At the r²SCAN-D4/SMD//B3LYP-D4 with no outer waters level, the aqueous conversion of [Hg(C6H5N3)(H2O)5]²⁺ (distorted octahedral, singlet, ligand bound by 1 ring N, protonated at ring N) to [Hg(C6H5N3)(H2O)3]²⁺ (seesaw, singlet, ligand bound by 1 ring N, protonated at ring N) (balanced by liquid water; ligand, in any protonation state: benzotriazole) (remark: not checked against measurements) shows a standard ΔG at 25 °C of 3.1 kJ mol⁻¹.
According to harmonic transition-state theory on optB88-vdW//rev-vdW-DF2, H abstraction from (CH3)3CNH2* to give (CH3)3CNH* and H* on Mo(110) bearing 1.7 PhEt per nm² (1.75 nm² cell, PhEt: ethylbenzene) (remark: the same calculation in rev-vdW-DF2 missed its lab check on clean surfaces' barriers; the barrier may be too high, as the path starts above the reactants' lowest state; the layer rearranges into a higher form than its reference, and a lower one may exist; the search may have missed a lower arrangement of the layer; any barrier to entering the layer is left out; may be too fast, as any rise to the separated fragments isn't counted) has a log10 of the unblocked reaction probability per gas-surface encounter at 300 °C (no blocking by the layer) of -1.0.
According to r²SCAN+rVV10, α-quartz SiO2(0001) after exchange of 4.9 O/nm² for Cl at a Cl:O ratio of 2:1, starting from the bare siloxane termination (A = 1.44 nm² per surface cell) (remark: a rebuilt layer, which a real surface needn't reach) has a no. of broken back bonds (whole cell) of 15.
At the rev-vdW-DF2 level, N2 on aluminum-terminated D0₂₃-structured ZrAl3(110) (remark: this method missed its lab check on binding energies) shows a harmonic Gibbs free energy of adsorption at 10 Pa and 200 °C of 0.45 eV, a harmonic Gibbs free energy of adsorption at 10 Pa and 300 °C of 0.70 eV and a harmonic Gibbs free energy of adsorption at 10 Pa and 400 °C of 0.95 eV.